Computed values

We ran DFT (PBEsol) on the band of the rock of CH3 bonded to C (mixed with the skeletal bend at Mo bonded to four N; the 4th highest in wavenumber of 4 such; one mode per cell) at the reacting site after the step N-H* + Mo(NtBu)2(NMe2)2 → N-Mo(NtBu)2(NMe2)* + HNMe2 on β-Si3N4(0001) with 6.0 NH2 and 6.0 NH per nm² (1.5 nm² cell) (remark: not checked against measurements; the product may have lower forms; less sure, as it couples to atoms that were held) and found that its IR band intensity per simulation cell (electric field along the surface normal) is 0.0 km/mol.
When the band of the Ir-H stretch of IrH bonded to 9 Ir (one mode per cell) at the reacting site before the step Et* + H* → C2H6 (earlier: C2H6 dissociates at a bond to H) on bare Ir(111) (1.0 nm² cell) is calculated with DFT (PBEsol) (remark: not checked against measurements), the IR band intensity per simulation cell (electric field along the surface normal) is 0.3 km/mol.
When the band of the antisymmetric Ir-C stretch of CH bonded to two C and Ir (mixed with the rock of CH2 bonded to two C; the lower in wavenumber of 2 such; one mode per cell) at the reacting site after the step O-H* + Ir(EtCp)(cod) → O-Ir(cod)* + EtCpH (cod = 1,5-cyclooctadiene) on hydroxylated α-cristobalite SiO2(101) (single silanols, 4.9 OH/nm²) (cell area 1.6 nm²) is calculated with DFT (PBEsol) (remark: not checked against measurements; another conformer than in r2SCAN+rVV10; the product may have lower forms), the IR band intensity per simulation cell (electric field along the surface normal) is 0.1 km/mol.
When the band of the antisymmetric Ge-H stretch of GeH3 bonded to Ge (2 modes per cell) at the reacting site before the step GeH3* → GeH* + H2(g) (at two bonded surface atoms (Ge-GeH3 and Ge-H)) on Ge(110) with adsorbed H covering the rest of the surface (cell area 1.4 nm²) is calculated with r²SCAN+rVV10 (remark: not checked against measurements), the IR band intensity per simulation cell (electric field along the surface normal) is 0.9 km/mol.
When the band of the scissor of CH2 bonded to C and three Ru (one mode per cell) at the reacting site before the step Et* + H* → C2H6 (earlier: C2H6 dissociates at a bond to H) on bare Ru(0001) surface (cell area 1.0 nm²) is calculated with DFT (PBEsol) (remark: not checked against measurements), the IR band intensity per simulation cell (electric field along the surface normal) is 0.1 km/mol.
When the band of the Si-N stretch of N bonded to two C, Hf and Si (one mode per cell) at the reacting site after the step HfCp(NMe2)3 → Hf(C5H5)(NMe2)2* + NMe2* on bare Si(100), with buckled dimers (p(2×2)) (1.2 nm² cell) is calculated with r²SCAN+rVV10 (remark: not checked against measurements; the product may have lower forms), the IR band intensity per simulation cell (electric field along the surface normal) is 3.6 km/mol.
When the band of the bend of NH bonded to C and two Mo (the 2nd highest in wavenumber of 3 such; one mode per cell) at the reacting site after the step aniline → NHPh* + H* (aniline dissociates at a bond to H) on bare Mo(110) surface (cell area 1.1 nm²) is calculated with DFT (PBEsol) (remark: not checked against measurements; the product may have lower forms), the IR band intensity per simulation cell (electric field along the surface normal) is 12 km/mol.
When the band of the Al-O stretch of O bonded to Al and Hf (mixed with the Hf-O stretch of O bonded to Al and Hf; one mode per cell) at the reacting site after the step O-H* + Hf(NMe2)4 → O-Hf(NMe2)3* + HNMe2 on AlN(10-10), with one OH on each top Al and one H on each top N (0.9 nm² cell) is calculated with r²SCAN+rVV10 (remark: not checked against measurements; noisy force constants; the product may have lower forms), the IR band intensity per simulation cell (electric field along the surface normal) is 180 km/mol.